KTlTiO3 in C2/c; r2SCAN; Ti–O nearest-neighbor distance: 1.79 angstrom; K–O nearest-neighbor distance: 2.63 angstrom; Tl–O nearest-neighbor distance: 2.76 angstrom
Tl3La2ScSe6 in C2/m; r2SCAN+rVV10; Sc–Se nearest-neighbor distance: 2.75 angstrom; La–Se nearest-neighbor distance: 2.99 angstrom; Tl–Se nearest-neighbor distance: 3.25 angstrom
ScZrAl in I4mm; r2SCAN; Zr–Al nearest-neighbor distance: 2.97 angstrom; Sc–Al nearest-neighbor distance: 3.00 angstrom
C40 TaGe2 in P6422; r2SCAN; smallest germanium–germanium separation d_min: 2.65 angstrom; Ta–Ge nearest-neighbor distance: 2.67 angstrom